DFT results

| formula | case | method | remark | result |
|---|---|---|---|---|
| aqueous complexation reaction [Fe(NH2OH)(H2O)5]2+ + NH2OH = [Fe(NH2OH)2(H2O)4]2+ + H2O | ligand, in any protonation state: hydroxylamine | ωB97M-V/C-PCM//B3LYP-D4 with no outer waters | the same calculation in ωB97M-V/SMD missed its lab check | log10 of the stability constant at 25 °C 2.6 |
| amorphous In-Ga oxide (In:Ga = 1:2) | Ga atom (bonded to 5 O; 3.73 Å from the defect) at interstitial H (charge -1; as a hydroxyl; nearest metals Ga at 2.4 Å, In at 2.6 Å, Ga at 2.7 Å, Ga at 2.8 Å and Ga at 3.1 Å) | LAK on r2SCAN geometries | such values missed their lab check; a learned potential made the glass; metals trap two of the electrons, and in HSE06 such forms are almost never as stable as charge +1; includes a lasting rearrangement of the glass | ⁷¹Ga QCC (C_Q) -7.6 MHz |